Calculated properties

| formula | space group | system | theory | remark | result |
|---|---|---|---|---|---|
| NCO⁺ formation by elimination of neutral Zn(NCO) from gas-phase Zn(NCO)₂⁺ | - | - | ωB97M-V//ωB97X-D3(BJ) | not checked against measurements | dissociation energy at 0 K 5.23 eV |
| amorphous gallium zinc oxide with an atomic Ga:Zn ratio of 1:2 | - | Ga atom (neighbours O at 1.83, 1.86, 1.87 and 1.91 Å; nearest metal Zn at 2.84 Å; 3.62 Å from the defect) at an O vacancy (charge +1; the missing O was bonded to 1 Ga and 2 Zn; nearest metals Zn at 1.6 Å, Ga at 1.8 Å, Zn at 2.4 Å, Ga at 3.2 Å and Zn at 3.4 Å) | DFT (r2SCAN) | a learned potential made the glass; this form is never the stable one in HSE06 | l = 0 component of the spin population in the atom's PAW augmentation sphere -0.001 electrons; p-projected spin density integrated over the atomic PAW sphere -0.001 electrons; d spin density integrated over the atom's PAW sphere 0.000 electrons |
| bare (0001) face of ruthenium | - | H2O adsorbed on a full inhibitor layer of acetic acid (bound by AcOH → C2H3O2* + ½ H2; 7.6 per nm²), 1.57 nm² cell | r²SCAN+rVV10 | includes a rearrangement of the surface | Δμ per cell on adsorption (positive for positive end outward) 0.07 e Å; ΔWF upon adsorption -0.08 eV; adsorption-energy ZPE correction 0.14 eV; entropy of adsorption in the harmonic approximation at 250 °C and 1 bar -167 J/(mol K) |
| diamond cubic Si | Fd-3m | Co on Si's site, charge -1, spin 1, about Cs symmetry, nucleus: Si with 4 Si at 2.35 to 2.36 Å, 5.93 Å from the atom with the most spin, mean of 4 alike | DD-PBE0 on HSE06 geometries | - | atomic spin population (Voronoi partitioning) 0.016 electrons |
| cubic boron arsenide | F4̄3m, #216 | N substitutional on As, neutral, 1e20 defects/cm³ | HSE06 (partly with r²SCAN force constants) + T-matrix and Boltzmann transport | the same calculation in r2SCAN missed its lab check | κ_lat at 300 K with boundary scattering (L = 20 nm) 19.9 W/(m K); κ_lat at 300 K with boundary scattering (L = 100 nm) 58.0 W/(m K); κ_lat at 300 K with boundary scattering (L = 1000 nm) 139 W/(m K) |
| TiAl (titanium aluminide) | P4/mmm, #123 | free-standing (001) slab, 0.61 nm thick,, indices of the four-atom cell, 3 atomic layers, both faces Al-terminated, 300 K, current along [1-10] | DFT (r2SCAN) | not checked against measurements | G_ball/W 2.56 G₀/nm; ballistic electrical conductance divided by cross-section area 0.326 ×10¹⁵ S/m²; ballistic conductance per unit area normalised by its bulk value 0.387; relative conductivity σ/σ_bulk (constant-τ approximation, same τ for both) 0.330 |
| the aqueous equilibrium [Cu(H2O)6]²⁺ + CHN4⁻ ⇌ [Cu(CHN4)(H2O)4]⁺ + 2 H2O | - | ligand, in any protonation state: tetrazolate | r²SCAN-D4/SMD//B3LYP-D4 with no outer waters | the same calculation in ωB97M-V/SMD missed its lab check; the method's mean absolute error on like measurements is 8.8 log units | log10 of the association constant at 25 °C 10.6 |
| yttrium-doped wurtzite Al₀.₆₇Sc₀.₃₃N (16.7% of cation sites) | - | (0001) film at -1% biaxial strain, one quasi-random Al24Sc16Y8N48 cell | HSE06 on r²SCAN+rVV10 geometries | this method missed its lab check | calculated VBM–CBM gap (counting any defect levels) 4.04 eV |
| the gas-phase dissociation NFBr2 → NFBr + Br | - | - | B2GP-PLYP-D3(BJ)//ωB97X-D3(BJ) | not checked against measurements | bond dissociation energy at 0 K 1.09 eV |
| alpha-tellurium dioxide | - | As substitutional on O | DD-RSH-CAM | the host's gap may be too wide; this method missed its lab check | E(3+/-) - E_VBM 2.56 eV; E_CBM - E(3+/-) 2.37 eV |
| gaseous Lu(OH)3 | - | name: trihydroxolutetium | binary-encounter-Bethe (BEB) theory on Hartree-Fock orbitals with an ωB97M-V threshold | not checked against measurements; Hartree-Fock's electronic state may differ from DFT's | total EI cross section (100 eV) 9.43 Å²; total EI cross section (200 eV) 8.35 Å²; total EI cross section (500 eV) 5.57 Å²; total EI cross section (1000 eV) 3.66 Å² |
| amorphous In-Ga-Zn oxide (In:Ga:Zn = 5:1:3) | - | O atom (bonded to 2 In and 1 Ga; 3.02 Å from the defect) at an O vacancy holding two H (charge 0; as two H on metals; the missing O was bonded to 3 In and 1 Ga; nearest metals Ga at 1.9 Å, In at 2.3 Å, In at 2.3 Å, In at 2.4 Å and In at 3.5 Å) | HSE06 on r²SCAN geometries | such values missed their lab check; a learned potential made the glass | electric quadrupole coupling constant C_Q of the O-17 nucleus 6.24 MHz |
| bare Mo(110) | - | C atom (bonded to 3 H and C; C-C 1.53 Å) of intact adsorbed ZnEt2, coverage 0.89 per nm² | PBEsol ΔSCF on r²SCAN+rVV10 geometries | its lab check passed, but had no case like this; at best metastable, as a reacted form is lower; a charge-transfer final state, so the main line may lie higher | binding energy of the C 1s photoemission line (zero at the Fermi level, calibrated using one measured line) 284.36 eV |
| CHC adlayer on Si-terminated TiSi₂ (C54) (111) | - | 1.36 nm² cell | rev-vdW-DF2 | the surface itself rearranges; a forced packing, past saturation | WF at 12.5 per nm² 3.36 eV; Bader net charge per adsorbed species (mean) at 12.5/nm² -1.59 e |
| gaseous Al(nBu)Cl2 | - | name: butyldichloroaluminium | r²SCAN-D4//ωB97X-D3(BJ) | - | ionization energy (adiabatic) 8.85 eV |
| wurtzite-type Al₀.₆₇Sc₀.₃₃N(0001) capacitor with Ti-terminated TiC(111) electrodes at zero bias | - | 8 cation planes thick, ordered alloy with zigzag chains of the rarer cation, rock-salt TiC strained to fit the film, abrupt single-domain model | RPBE on r²SCAN+rVV10 geometries | not checked against measurements; the electrode is strained by up to 7.1%; a band edge is near the Fermi level in r2SCAN+rVV10, so carriers may spill into the film | through-thickness electric field in the film (positive along P, negative against it) -2.3 MV/cm |